First-principles data

| Crystal | Case | Theory | Remark | 0 K thermochemical limit for the reaction [eV] |
|---|---|---|---|---|
| gas-phase EI fragmentation BH<sub>2</sub>(AsH<sub>3</sub>) + e⁻ → [BH(AsH<sub>3</sub>)]⁺ (rearrangement ion) + H + 2e⁻ | - | PBE0-D3(BJ)//ωB97X-D3(BJ) | not checked against measurements; the neutral has a lower form | 10.55 |
| the gas-phase dissociative electron attachment e⁻ + OF2 → OF + F⁻ | - | B2GP-PLYP-D3(BJ)//ωB97X-D3(BJ) | not checked against measurements | -1.88 |
| the gas-phase dissociative electron attachment e⁻ + BCl(OiPr) → B(OiPr) + Cl⁻ | - | CCSD(T)//ωB97X-D3(BJ) | not checked against measurements | -0.48 |
| the gas-phase dissociative ionization e⁻ + AsH2(tBu) → AsH(tBu)⁺ (rearranged) + H + 2 e⁻ | - | r2SCAN-D4//ωB97X-D3(BJ) | not checked against measurements | 10.74 |
| gas-phase dissociative electron attachment e⁻ + CF3CH=CHF → CF3⁻ + CHF=CH | parent molecule: (E)-1,3,3,3-tetrafluoropropene | ωB97M-V//ωB97X-D3(BJ) | not checked against measurements | 3.01 |
| gas-phase dissociative electron attachment e⁻ + BH3(SMe2) → BH2(SMe2)⁻ (as loosely held pieces) + H | - | B2GP-PLYP-D3(BJ)//ωB97X-D3(BJ) | not checked against measurements | 2.42 |
| gas-phase dissociative electron attachment e⁻ + MoCl4(OiPr) → MoCl4⁻ + OiPr | - | B2GP-PLYP-D3(BJ)//ωB97X-D3(BJ) | not checked against measurements | 0.06 |
| gas-phase dissociative ionization e⁻ + As(SiMe3)Cl2 → As(SiMe3)Cl⁺ (rearranged) + Cl + 2 e⁻ | - | PBE0-D3(BJ)//ωB97X-D3(BJ) | not checked against measurements | 11.07 |
| gas-phase DEA reaction MoO<sub>2</sub>S + e⁻ → MoOS + O⁻ | - | CCSD(T)//ωB97X-D3(BJ) | not checked against measurements; some of this molecule's thresholds have a large triples correction | 4.54 |
| gas-phase dissociative ionization e⁻ + ZnMe2(PH3) → ZnMe2 + PH3⁺ + 2 e⁻ | - | CCSD(T)//ωB97X-D3(BJ) | not checked against measurements | 9.88 |
| gas-phase dissociative ionization e⁻ + NEtMe2 → CH3N(CH2)CH2CH3 + H⁺ + 2 e⁻ | parent molecule: ethyldimethylamine | PBE0-D3(BJ)//ωB97X-D3(BJ) | - | 17.36 |
| gas-phase CO⁺ formation via e⁻ + CoBr(CO)<sub>2</sub> → CoBr(CO) + CO⁺ + 2e⁻ | - | B2GP-PLYP-D3(BJ)//ωB97X-D3(BJ) | not checked against measurements | 14.97 |
| gas-phase ion-pair formation e⁻ + MoCl5(SMe) → MoCl4(SMe)⁺ (rearranged) + Cl⁻ + e⁻ | - | ωB97M-V//ωB97X-D3(BJ) | not checked against measurements; spin-contaminated | 5.96 |
| gas-phase electron–HfCl<sub>4</sub> collision process yielding the HfCl<sub>3</sub>⁺ fragment ion, a neutral Cl atom and 2 free electrons | - | ωB97M-V//ωB97X-D3(BJ) | not checked against measurements | 13.00 |
| gas-phase dissociative ionization e⁻ + AlH(iPr) → Al(iPr)⁺ + H + 2 e⁻ | - | B2GP-PLYP-D3(BJ)//ωB97X-D3(BJ) | not checked against measurements | 9.10 |
| gas-phase dissociative ionization e⁻ + SrMe → Sr + CH3⁺ + 2 e⁻ | - | ωB97M-V//ωB97X-D3(BJ) | not checked against measurements | 11.07 |